Calculated properties

intermetallic TaVW4Mo2 in P-4m2 / r2SCAN / C11: 436 GPa / C12: 226 GPa / C13: 176 GPa / C33: 483 GPa / C44: 105 GPa / C66: 153 GPa
Sc2ZnN in Cmcm / r2SCAN / C11: 231 GPa / C12: 53.0 GPa / C13: 57.9 GPa / C22: 211 GPa / C23: 52.8 GPa / C33: 267 GPa
magnesium vanadium oxide (Mg8V5O16) in P1 / r²SCAN+U / C44: 89.5 GPa / C55: 74.4 GPa / C66: 92.1 GPa / C14: -20.1 GPa / C15: 0.2 GPa / C16: 1.2 GPa
silver hafnium telluride (Ag2HfTe3) in C2/m / r²SCAN+rVV10 / C44: 20.2 GPa / C55: 22.1 GPa / C66: 10.1 GPa / C15: 4.8 GPa / C25: 7.7 GPa / C35: 7.0 GPa
yttrium platinum silicide (YPt3Si) in P4mm / r2SCAN / C11: 250 GPa / C12: 127 GPa / C13: 133 GPa / C33: 293 GPa / C44: 70.8 GPa / C66: 96.7 GPa
calcium tin hydride (Ca3SnH2) in Cmcm / r2SCAN / C11: 60.5 GPa / C12: 20.5 GPa / C13: 27.3 GPa / C22: 59.8 GPa / C23: 25.7 GPa / C33: 86.4 GPa
niobium manganese arsenide (NbMnAs) in Pnma / r2SCAN / C11: 261 GPa / C12: 141 GPa / C13: 90.1 GPa / C22: 248 GPa / C23: 114 GPa / C33: 221 GPa
intermetallic MnAgAl2 in P4/mmm / r2SCAN / C11: 216 GPa / C12: 34.3 GPa / C13: 82.4 GPa / C33: 135 GPa / C44: 69.3 GPa / C66: 63.7 GPa
cobalt manganese oxide (Co5MnO12) in C2/m / r²SCAN+U+rVV10 / C46: 5.4 GPa
scandium sulfide (Sc2S3) in P-1 / r2SCAN / C45: 0.0 GPa / C46: 2.7 GPa / C56: 0.5 GPa
InAsS4 in I-4 / r²SCAN+rVV10 / C11: 37.2 GPa / C12: 7.6 GPa / C13: 23.3 GPa / C33: 35.7 GPa / C44: 21.3 GPa / C66: 12.4 GPa
intermetallic HfTa2Fe3 in P4/mmm / r2SCAN / C11: 322 GPa / C12: 122 GPa / C13: 127 GPa / C33: 291 GPa / C44: 64.3 GPa / C66: 62.1 GPa
intermetallic GdAl in Cmcm / r2SCAN / C11: 130 GPa / C12: 32.5 GPa / C13: 23.0 GPa / C22: 139 GPa / C23: 37.5 GPa / C33: 121 GPa
intermetallic Y2RhPt3Al4 in P-4m2 / r2SCAN / C11: 160 GPa / C12: 143 GPa / C13: 119 GPa / C33: 179 GPa / C44: 46.3 GPa / C66: 56.5 GPa
intermetallic Y2ZrNi9 in R-3m / r2SCAN / C11: 246 GPa / C12: 119 GPa / C13: 101 GPa / C33: 257 GPa / C44: 61.2 GPa / C14: 10.0 GPa
intermetallic ScTiAl6 in P4/mmm / r2SCAN / C11: 204 GPa / C12: 54.0 GPa / C13: 54.3 GPa / C33: 203 GPa / C44: 79.8 GPa / C66: 78.7 GPa
BaNp(PO4)2 in C2/c / r2SCAN / C46: -13.7 GPa
Sc2AsO2 in I4/mmm / r2SCAN / C11: 180 GPa / C12: 106 GPa / C13: 36.0 GPa / C33: 173 GPa / C44: 6.4 GPa / C66: 82.4 GPa
Mg2Pd5Pt4 in P-1 / r2SCAN / C24: -17.9 GPa / C25: -9.9 GPa / C26: -0.4 GPa / C34: 14.2 GPa / C35: 15.2 GPa / C36: -10.7 GPa
intermetallic Nb3W2Mo3 in Immm / r2SCAN / C44: 145 GPa / C55: 88.0 GPa / C66: 86.6 GPa
intermetallic Pt6Cu5Al in Cmmm / r2SCAN / C11: 300 GPa / C12: 171 GPa / C13: 192 GPa / C22: 299 GPa / C23: 194 GPa / C33: 233 GPa
C7H8N6O2S in P-1 / r²SCAN+rVV10 / C11: 23.1 GPa / C12: 13.8 GPa / C13: 17.6 GPa / C22: 22.8 GPa / C23: 15.7 GPa / C33: 40.4 GPa
Cs3VS4 in Pnma / r²SCAN+rVV10 / C44: 5.8 GPa / C55: 7.9 GPa / C66: 5.1 GPa
C18H48GeSi4 in R3 / r²SCAN+rVV10 / C11: 17.3 GPa / C12: 6.9 GPa / C13: 5.2 GPa / C33: 23.8 GPa / C44: 5.3 GPa / C14: 1.8 GPa